First-principles data

compound	symmetry	system	theory	remark	result
NiCo5S8	I-4m2	neutral point defect Ni_S (next to 3 Co and 1 Ni), 28 atoms/cell	DFT (r2SCAN)	-	near-Fermi-level density of states (DOS, window half-width ≈ 0.4 eV) 0.727 states/eV per atom
Mg2AlGa3O8	Cm	-	DFT (r2SCAN)	-	density ρ 4.888 g/cc; ⟨dNN⟩ 1.908 Å; cell length a 10.08 Å; lattice parameter b 5.838 Å; c lattice constant 5.838 Å; ∠(a, c) of the conventional cell 125.3 °
Zn4KP3	R-3m	(11-20) facet, 8.0 Å thin film	DFT-PBEsol	-	E_vac − E_VBM 4.27 eV
Pt4Cd4SiGe3	Pm	-	DFT (r2SCAN)	-	density ρ 11.54 g/cc; ⟨dNN⟩ 2.626 Å; cell length a 6.758 Å; lattice parameter b 3.871 Å; c lattice constant 8.119 Å; ∠(a, c) of the conventional cell 90.37 °
ZnAgSc4	P4/mmm	(110) facet, 9.2 Å thin film	BLYP	doubtful: it includes the strain energy of another functional's geometry	surface energy σ 0.74 J m-2
Co2Sr3O4Cl2	I4/mmm	-	hybrid DFT (HSE06)	-	total magnetic moment per atom 0.49 μB per atom
AlInAsSb	Pmmn	(100) facet, 22.5 Å thin film	GAM	-	calculated VBM–CBM gap 0.00 eV
GaY4AsS2	P2/m	neutral point defect v_As, 32 atoms/cell	DFT (LDA)	-	near-Fermi-level density of states (DOS, window half-width ≈ 0.4 eV) 0.400 states/eV per atom
Ba2GaNbO6	P4/mmm	neutral Nb vacancy, 40-atom cell	DFT (r2SCAN)	-	M_tot per cell 5 μ_B; maximum local spin moment 0.522 μ_B
Ti2ZrHfSe8	C2/m	free-standing 2D crystal, 1-layer-thick film	r²SCAN+rVV10	-	electron affinity 5.42 eV
V2CS2	P-3m1	free-standing 2D crystal, 3L	rVV10	-	vacuum work function 5.69 eV
Li5AgO4	C2/m	-	evGW@r²SCAN	-	calculated VBM–CBM gap 4.67 eV